Computed values

r²SCAN+rVV10 run on alpha-cristobalite SiO2 (101) surface carrying 4.9 × 10¹⁴ single silanols/cm², band of the O-H stretch of hydrogen-bonded OH bonded to Si (one mode per cell) at the reacting site after the step Zr-O-H* + HfCl4 → Zr-O-HfCl3* + HCl (earlier: ZrCl4 binds at O-H and loses Cl as HCl, then H2O replaces the grafted group's Cl with OH, releasing HCl (three times)), slab model with a cell area of 1.6 nm² (remark: not checked against measurements; the product may have lower forms) finished: infrared intensity per cell for polarization perpendicular to the surface = 130 km/mol